First-principles data

Q: What does r2SCAN meta-GGA give for tetragonal Ge2O7Y2?
A: The shear modulus (Hill average) is 60.99 GPa, the Young's modulus (Hill average) is 160.8 GPa, the elastic constant C11 is 263.9 GPa, the elastic constant C12 is 92.55 GPa, the elastic constant C13 is 83.73 GPa and the elastic constant C33 is 279.1 GPa.

Q: What does mBEEF give for an As dopant on a Te site (As_{Te}) in Br3NbTe in P2/c (site fraction 1/8)?
A: The net spin moment of the cell is 1 μB and the largest spin moment on one atom is 0.401 μB.

Q: What does r2SCAN meta-GGA give for the (11-20) surface of Ru2CoCu in P-6m2 (3.9 Å film)?
A: The mean distance to the nearest neighbour is 2.423 Å, the distance between the film's outermost nuclei is 2.403 Å and the shortest distance between two atoms is 2.364 Å.

Task: estimate the MACE-MPA-0 (machine-learned potential) result for Ni2Si2Ti in P4/nmm.
Answer: shear modulus (Hill average) 55.75 GPa, Young's modulus (Hill average) 149.2 GPa, elastic constant C11 185.2 GPa, elastic constant C12 138.9 GPa, elastic constant C13 125.6 GPa and elastic constant C33 237.6 GPa

Q: What does DFT (PBEsol) give for a Ti dopant on a Bi site (Ti_{Bi}) in BiBr6CsLi2 in R-3 (site fraction 1/4)?
A: The substitution energy is -1.62 eV.

Q: What does r2SCAN meta-GGA give for a neutral missing Pd atom (V_{Pd}) (13-fold site) in AlPd3 in P4/mbm (supercell of 32 atoms)?
A: The density of states within about 0.4 eV of the Fermi level is 0.502 states/eV per atom.

Q: What does HSE06 hybrid DFT give for a neutral missing N atom (V_{N}) in BiN2SnTi4 in P-6m2 (supercell of 32 atoms)?
A: The density of states within about 0.4 eV of the Fermi level is 0.499 states/eV per atom.

Task: estimate the r2SCAN meta-GGA result for a Sn dopant on a vanadium site (Sn_{V}) in Cr4V3 in R-3 (site fraction 1/12).
Answer: substitution energy 1.42 eV